Computed values

- AuAlGa in F-43m, (110)-oriented surface, 6.4 Å slab: DFT (PBEsol) specific surface energy 1.1 J/m2
- SnSi2CGe2 in Cm, (010)-oriented surface, 7.4 Å slab: PET-MAD-S 1.6 (machine-learned potential) specific surface energy 0.9 J/m2
- PtNiGeSi in Pmn21, (100)-oriented surface, 3.5 Å slab: PET-OMat-S (machine-learned potential) specific surface energy 1.0 J/m2
- Na6PbO5 in I4mm, (100)-oriented surface, 11.7 Å slab: r2SCAN meta-GGA (remark: doubtful: it includes the strain energy of another functional's geometry) specific surface energy 1.0 J/m2
- Pt2Ni3 in C2/m, (001)-oriented surface, 8.3 Å slab: MEAM (force field) specific surface energy 2.0 J/m2
- C40 MoSi2, (0001)-oriented surface, 11.0 Å slab: DFT-LDA (remark: doubtful: it includes the strain energy of another functional's geometry) specific surface energy 2.4 J/m2
- A-type Y2O3 in P-3m1, (0001)-oriented surface, 17.7 Å slab: DFT (PBEsol) specific surface energy 0.9 J/m2 [experiment: Y2O3 (cubic, Ia-3): mean surface energy 1.66 J/m² (surface enthalpy)]
- K2PtC2 in P-3m1, (11-20)-oriented surface, 7.6 Å slab: vdW-DF-C09 (remark: doubtful: it includes the strain energy of another functional's geometry) specific surface energy 0.6 J/m2
- beta-tin-type InSb in I-4m2, (100)-oriented surface, 11.9 Å slab: revPBE (remark: doubtful: it includes the strain energy of another functional's geometry) specific surface energy 0.2 J/m2
- Ga2AlP2Sb in I-4m2, (100)-oriented surface, 8.1 Å slab: DFT (PBE) specific surface energy 0.6 J/m2
- IrCu in R-3m, (11-20)-oriented surface, 5.3 Å slab: vdW-DF-cx specific surface energy 3.1 J/m2
- MgSnO2 in P21/m, (010) surface, 3.5 Å film: DFT (PBEsol) specific surface energy 0.8 J/m2
- MgAg in R-3m, (10-10) surface, 6.1 Å film: DFT (PBE) (remark: doubtful: it includes the strain energy of another functional's geometry) specific surface energy 0.8 J/m2
- CoFe in Cmme, (010)-oriented surface, 5.9 Å slab: DFT (PBEsol) specific surface energy 2.6 J/m2
- La2NiSnO6 in P21/c, (010)-oriented surface, 8.7 Å slab: CHGNet 0.3.0 (machine-learned potential) specific surface energy 0.8 J/m2
- WMoN2 in P3m1, (11-20) surface, 4.2 Å film: SevenNet-l3i5 (machine-learned potential) specific surface energy 1.9 J/m2
- Nb2CSb MAX phase, (11-20)-oriented surface, 5.0 Å slab: r2SCAN+SOC (remark: doubtful: it includes the strain energy of another functional's geometry) specific surface energy 1.8 J/m2
- ZnSiPAs in R3m, (11-20)-oriented surface, 7.7 Å slab: PET-OMat-S (machine-learned potential) specific surface energy 0.6 J/m2
- 2H delafossite AuAlO2, (10-10)-oriented surface, 5.1 Å slab: MACE-MPA-0 (machine-learned potential) specific surface energy 0.8 J/m2
- FePtNi in P3m1, (11-20)-oriented surface, 4.0 Å slab: DFT (PBEsol) specific surface energy 2.4 J/m2
- TaNbAsP in Imm2, (100)-oriented surface, 6.7 Å slab: PET-MAD-S 1.6 (machine-learned potential) specific surface energy 2.5 J/m2
- D022 VPt3, (100)-oriented surface, 3.8 Å slab: PET-OMat-S (machine-learned potential) specific surface energy 2.0 J/m2
- CaF2-type CoSi2, (111)-oriented surface, 12.2 Å slab: DFT-LDA specific surface energy 1.8 J/m2
- WMoC in P3m1, (11-20)-oriented surface, 4.5 Å slab: DFT (PBEsol) specific surface energy 3.5 J/m2
- osbornite (TiN), (110)-oriented surface, 10.5 Å slab: DFT (PBEsol) (remark: doubtful: it includes the strain energy of another functional's geometry) specific surface energy 3.1 J/m2
- L12 Fe3Pt in Pm-3m, (111) surface, 6.4 Å film: DFT (PBE) (remark: doubtful: it includes the strain energy of another functional's geometry) specific surface energy 1.8 J/m2
- Hf4NiP in P4/mcc, (101)-oriented surface, 8.0 Å slab: optB86b-vdW (remark: doubtful: it includes the strain energy of another functional's geometry) specific surface energy 2.1 J/m2
- WRu3 in P63/mmc, (0001)-oriented surface, 6.5 Å slab: PET-OMAD-S (machine-learned potential) specific surface energy 2.8 J/m2
- Zn2SSe in P3m1, (11-20) surface, 5.9 Å film: DFT (PBE) specific surface energy 0.3 J/m2
- CoNiCu in C2/m, (100)-oriented surface, 6.1 Å slab: DFT-LDA (remark: doubtful: it includes the strain energy of another functional's geometry) specific surface energy 2.9 J/m2
- BaSnS2 in P21/c, (010)-oriented surface, 18.1 Å slab: DFT (PBEsol) specific surface energy 0.2 J/m2
- Sr2HfSiO6 in Fm-3m, (110)-oriented surface, 8.2 Å slab: r2SCAN+D3(BJ) (remark: doubtful: it includes the strain energy of another functional's geometry) specific surface energy 2.8 J/m2